DFT results

crystal; case; theory; remark; infrared intensity (per cell, summed over both in-plane directions) [km/mol]
SiO2(101) (α-cristobalite, 4.9 single silanols/nm²); "band of the symmetric Si-C stretch of CH3 bonded to Si (mixed with the symmetric Si-O stretch of O bonded to two Si; one mode per cell) at the reacting site before the step O-SiMe3* + InMe3 → O-InMe2* + SiMe4 (earlier: SiMe3(NMe2) binds at O-H and loses NMe2 as HNMe2), 1.6 nm² cell"; PBEsol; "not checked against measurements; less sure, as it couples to atoms that were held; rough, from few k-points"; 1.1